DFT-LDA predicts that neutral V_Al in Ta2Co2AlSb in #122 (vs. pure elements, 24 atoms/cell) (remark: doubtful: it includes the strain energy of another functional's geometry) has an energy of formation of 5.6 eV.
DFT (PBEsol) gives neutral V_Se (next to 1 Pt and 2 Te) in a sheet of PtTeSe4 (vs. pure elements, 36 atoms/cell) an energy of formation of 0.6 eV.
hybrid DFT (HSE06) predicts that neutral V_Cu in SrCuAs in #109 (vs. pure elements, 54 atoms/cell) (remark: doubtful: it includes the strain energy of another functional's geometry) has an energy of formation of 0.8 eV.
DFT (r2SCAN) predicts that neutral V_In (site 5 of 6) in ScIn6GaN8 in #6 (vs. pure elements, 32 atoms/cell) has an energy of formation of 6.4 eV.
DFT (r2SCAN) predicts that neutral V_S (site 3 of 5) in Mg2Pb5S5Se2 in #8 (vs. pure elements, 42 atoms/cell) has an energy of formation of 2.3 eV.
hybrid DFT (HSE06) predicts that neutral V_Co in RuCoGaSi in #216 (vs. pure elements, 32 atoms/cell) (remark: doubtful: it includes the strain energy of another functional's geometry) has an energy of formation of 0.4 eV.
rVV10 gives neutral V_Pt (site 1 of 3) in TaPt3S4Se4 in #156 (vs. pure elements, 36 atoms/cell) an energy of formation of 3.3 eV.
hybrid DFT (HSE06) gives neutral S_Hg (site 2 of 3) in MgCdHg6S8 in #111 (vs. pure elements, 32 atoms/cell) an energy of formation of 2.3 eV.
DFT-LDA gives neutral V_O (site 1 of 4) in Sn3GeO8 in #47 (vs. pure elements, 24 atoms/cell) (remark: doubtful: it includes the strain energy of another functional's geometry) an energy of formation of 4.4 eV.
hybrid DFT (HSE06) gives neutral Sb_Sc in ScAg2Sb in #123 (vs. pure elements, 32 atoms/cell) (remark: doubtful: it includes the strain energy of another functional's geometry) an energy of formation of 3.6 eV.
DFT (r2SCAN) gives a neutral Ni vacancy in CaPdNiAl5 in Imm2 (32-atom cell, from the pure elements) an energy of formation of 2.0 eV.
DFT (r2SCAN) gives neutral V_Mg in MgAu3Cu in #15 (vs. pure elements, 30 atoms/cell) an energy of formation of 1.8 eV.
DFT (PBEsol) predicts that a neutral Sb-on-Lu antisite in double perovskite Ba2LuSbO6 (40-atom host supercell, chemical potentials taken from the elemental phases) has an energy of formation of 6.7 eV.
PET-OMat-S (machine-learned potential) predicts that neutral V_Co in Ti4CoPd in #123 (vs. pure elements, 24 atoms/cell) has an energy of formation of 1.7 eV.
r²SCAN+rVV10 predicts that neutral Vac_B in VB2F8 in #12 (vs. pure elements, 33 atoms/cell) (remark: doubtful: it includes the strain energy of another functional's geometry) has an energy of formation of 3.2 eV.
DFT-LDA gives neutral Ga_Y in YScGa in #129 (vs. pure elements, 24 atoms/cell) (remark: doubtful: it includes the strain energy of another functional's geometry) an energy of formation of 1.2 eV.